r²SCAN+rVV10 run on K3AsBr6 (P21/c) finished: VB1–VB2 splitting = 0.00 eV
r²SCAN+rVV10 run on K2SeBr6 (Fm-3m) finished: formation energy per atom = -1.01 eV atom⁻¹
r²SCAN+U run on MgCo2(PO4)2 (P21/c) finished: Co 3d electron count per atom (filled states) = 7.2, occupied Co 3d band centre relative to the VBM = -2.38 eV, P 3p electron count per atom (filled states) = 1.0, occupied P 3p band centre relative to the VBM = -5.83 eV, O 2p electron count per atom (filled states) = 5.1, occupied O 2p band centre relative to the VBM = -3.64 eV
r2SCAN run on YbC6 (ytterbium carbide) (P63/mmc) finished: product of resistivity and electron mean free path along the least favourable axis = 20.5 ×10⁻¹⁶ Ω m²